Calculations on Ga₂Au₂Sr (P4/nmm) with PBEsol with spin–orbit coupling yield a resistivity rise at 300 K of 0.34 % per K, a resistivity at 77 K of 7.9 μΩ cm, a resistivity of 8nm wire along best of three axes at 300 K of 38 μΩ cm, a current weighted mean free path at 300 K of 4.3 nm, a Drude lifetime at 300 K of 6.1 fs and an electronic thermal conductivity by Wiedemann Franz at 300 K of 21 W/(m K).
With r²SCAN with spin–orbit coupling, we obtain for mobile holes (h⁺) in Ga₂CuAsTe₂ (I4̄m2) (remark: The undoped crystal's own electrons and holes change the coefficient by 10 μV/K or more up to 10¹⁹ per cm³ at 600 K and up to 10¹⁹ at 900 K, and the second set's often at heavier doping and lower temperature too. Those values, of which some even have their sign reversed, hang on the gap, and on giving electrons and holes the same relaxation time. r2SCAN usually makes a gap too narrow. HSE06 gives these bands a gap of 0.77 eV) a highest power factor over relaxation time (300 K) of 7.0 ×10¹⁰ W/(m K² s), a highest power factor over relaxation time (600 K) of 27 ×10¹⁰ W/(m K² s) and a highest power factor over relaxation time (900 K) of 50 ×10¹⁰ W/(m K² s).
Calculations on potassium metastannate (Pnma) with DFT (r2SCAN) yield a mean phonon frequency (K) of 130 cm-1, a mean phonon frequency (Sn) of 201 cm-1 and a mean phonon frequency (O) of 379 cm-1.
Calculations on Cs₂Al₂O₉P₂ (P1̄) with DFT (r2SCAN) yield a rms displacement along one axis at 0 K (Cs) of 0.050 Å, a rms displacement along one axis at 0 K (Al) of 0.047 Å, a rms displacement along one axis at 0 K (P) of 0.044 Å and a rms displacement along one axis at 0 K (O) of 0.066 Å.
With r²SCAN+rVV10, we obtain for InTeO₃Cl (P2₁/c) an isochoric specific heat at 298 K of 0.374 J/(g K).
With r²SCAN+U and HSE06, we obtain for CoMg₅O₆ (C2/m) an electronic permittivity of 3.24, an ionic permittivity of 6.98, a refractive index of 1.80, a birefringence of 0.003, a reflectance below the gap of 0.082 and an electronic polarisability of 11.5 Å³ per formula unit.
Calculations on SrCeI4 (C2/c) with r²SCAN+U (remark: without LO-TO splitting) yield a top optical phonon of 133 cm⁻¹.
With DFT (r2SCAN), we obtain for PtMgO₃ (R3c) (at a temperature of 600 K) a frequency below which heat is carried (50%) of 81 cm-1 and a frequency below which heat is carried (90%) of 169 cm-1.
Calculations on mobile holes (h⁺) in cryolite-type potassium hexafluoroyttrate (P2₁/c) with HSE06 with spin–orbit coupling (remark: The holes are so heavy that they may hop rather than move in bands, which the calculation assumes) yield a Seebeck coefficient at 300 K (doping 1e+18 per cm³) of 809 μV/K, a Seebeck coefficient at 300 K (doping 1e+19 per cm³) of 611 μV/K, a Seebeck coefficient at 300 K (doping 1e+20 per cm³) of 412 μV/K and a Seebeck coefficient at 300 K (doping 1e+21 per cm³) of 211 μV/K.
Calculations on orthorhombic MnCoSi (Pnma) (at 600 K) with DFT (r2SCAN) (remark: metallic, and in good metals electrons carry most of the heat; by PBEsol, their part is 13 W/(m K) at 300 K; the lattice part leaves out scattering by electrons, so may be too high) yield a lattice thermal conductivity (a) of 5.1 W/(m K), a lattice thermal conductivity (b) of 6.4 W/(m K) and a lattice thermal conductivity (c) of 7.2 W/(m K).
With hybrid DFT (HSE06), we obtain for NaLa2TaO6 (P21/c) an electronic permittivity of 3.95, a refractive index of 1.99, a birefringence of 0.058, a reflectance below the gap of 0.109 and an electronic polarisability of 16.4 Å³ per formula unit.
With DFT (r2SCAN), we obtain for MgZn2BeO4 (I-42m) a rms displacement at 298 K (Mg, c) of 0.082 Å, a rms displacement at 298 K (Mg, perpendicular to c) of 0.075 Å, a rms displacement at 298 K (Zn, c) of 0.078 Å, a rms displacement at 298 K (Zn, perpendicular to c) of 0.078 Å, a rms displacement at 298 K (Be, c) of 0.079 Å and a rms displacement at 298 K (Be, perpendicular to c) of 0.076 Å.
With DFT (r2SCAN), we obtain for LaAg2 (Imma) an electron phonon coupling lambda of 0.57, a three lowest branches share of lambda of 39 %, a superconducting temperature of 0.96 K, a superconducting temperature anisotropic of 1.0 K, a superconducting temperature by McMillan's formula of 1.1 K and a superconducting temperature by Allen and Dynes formula of 1.1 K.
Calculations on Zn₂HgS₃ (Fdd2) with r²SCAN with spin–orbit coupling yield a undoped Seebeck coefficient (900 K) of -519 μV/K.
With HSE06 with spin–orbit coupling, we obtain for conduction electrons in AlCaLiN₂ (P2₁/c) a highest power factor over relaxation time (300 K) of 15 ×10¹⁰ W/(m K² s), a highest power factor over relaxation time (600 K) of 40 ×10¹⁰ W/(m K² s) and a highest power factor over relaxation time (900 K) of 63 ×10¹⁰ W/(m K² s).
Calculations on AlGeP (P3m1) with DFT (r2SCAN) yield a powder d of 18.6 pm/V, a largest d with pump and harmonic polarised alike of 43.8 pm/V and a Miller ratio of 0.027 pm/V.
Calculations on Mg2FeTaO6 (R3) with r²SCAN+U yield a rms displacement along one axis at 298 K (Mg) of 0.072 Å, a rms displacement along one axis at 298 K (Fe) of 0.063 Å, a rms displacement along one axis at 298 K (Ta) of 0.054 Å and a rms displacement along one axis at 298 K (O) of 0.071 Å.
Calculations on TiZrCa₂Ge₂O₁₀ (P1̄) (at a temperature of 300 K) with DFT (r2SCAN) yield a lattice thermal conductivity (a) of 3.1 W/(m K), a lattice thermal conductivity (b) of 3.5 W/(m K) and a lattice thermal conductivity (c) of 2.9 W/(m K).
With DFT (r2SCAN), we obtain for AmAsO4 (I41/a) (at 600 K) a lattice thermal conductivity of 3.5 W/(m K), an isotopically pure lattice thermal conductivity of 3.5 W/(m K), a lattice thermal conductivity in 100 nm grains of 2.5 W/(m K), a lattice thermal diffusivity of 1.2 mm²/s, an isochoric heat capacity of 3.01 MJ/(m³ K) and a heat capacity weighted anharmonic linewidth percent of frequency of 2.7.
With r²SCAN with spin–orbit coupling, we obtain for VFe4AlSi2 (R-3m) (remark: The undoped crystal's own electrons and holes change the coefficient by 10 μV/K or more up to 10¹⁸ per cm³ at 600 K and up to 10¹⁹ at 900 K, and the second set's often at heavier doping and lower temperature too. Those values hang on the gap, and on giving electrons and holes the same relaxation time) a undoped conductivity over relaxation time (600 K) of 0.038 ×10¹⁸ per Ω m s and a undoped conductivity over relaxation time (900 K) of 0.58 ×10¹⁸ per Ω m s.
With PBEsol with spin–orbit coupling, we obtain for Sn₃Pt₂IrY₃ (P6̄2m) a plasma energy of 3.3 eV, a root mean square Fermi speed of 0.43 ×10⁶ m/s, a states of both spins at Fermi level of 0.46 per eV per atom, an electron phonon coupling lambda of 0.28, a transport electron phonon coupling of 0.28 and a phonon energy below which half of the transport coupling lies of 14 meV.
Calculations on PtTiSi (F4̄3m) with DFT (r2SCAN) yield a powder d of 23.9 pm/V, a largest d with pump and harmonic polarised alike of 32.7 pm/V, a refractive index of 4.033 and a Miller ratio of 0.007 pm/V.
Calculations on Cd₃Te₂S (P3m1) with r²SCAN+rVV10 yield a mean linear thermal expansion (100 K) of 1.1 ppm/K, a mean linear thermal expansion (200 K) of 3.5 ppm/K, a mean linear thermal expansion (300 K) of 4.1 ppm/K, a mean linear thermal expansion (400 K) of 4.3 ppm/K, a mean linear thermal expansion (500 K) of 4.4 ppm/K and a mean linear thermal expansion (700 K) of 4.5 ppm/K.
Calculations on double perovskite Ba2MgWO6 (Fm-3m) (at 600 K) with DFT (r2SCAN) yield a frequency below which heat is carried in 100 nm grains (50%) of 83 cm-1 and a frequency below which heat is carried in 100 nm grains (90%) of 357 cm-1.